Compound & Space group & Functional & Calculated energy gap [eV] \\
\hline
HfTaCN & P3m1 & vdW-DF-C09 & 0.0 \\